Computed values

Crystal	Symmetry	Case	Functional	Remark	Result	measured
PbCdSeTe	P3m1	-	PBEsol+D3(BJ)	doubtful: so small a gap may close between the k-points	calculated band gap 0.03 eV	-
Al2InP2As	I-4m2	-	PBEsol	-	volume 22.8 Å^3/atom	-
BaO4Br2	Ccce	-	r²SCAN+D3(BJ)	-	hole effective mass (harmonic mean over directions) 1.858 m_0	-
SnNiRhHf	F-43m	-	r2SCAN	-	electronic DOS in a window of about ±0.2 eV centered on the Fermi energy 0.630 states/eV per atom; ⟨v_F⟩ 3.649 10⁵ m/s; G_VRH 37.62 GPa; E_Hill 105.6 GPa; elastic modulus C11 201.6 GPa; elastic modulus C12 170.8 GPa	-
YScAl2N4	P4mm	-	r²SCAN+D3(BJ)-ATM	doubtful	mean clamped-ion dielectric constant 7.496; long-wavelength index of refraction (isotropic average) 2.738	-
MoZnO4	P21/c	-1% biaxial strain parallel to (001)	HSE06	-	calculated band gap 5.80 eV	unstrained MoZnO4 (wolframite, P2/c): band gap 3.22 eV
ZrHfCa2SbP3	Pm	P = 2 GPa	HSE06	-	calculated band gap 0.00 eV	-
Zn2Si2PSb3	C2	-	r2SCAN	-	formation energy -0.09 eV per atom	-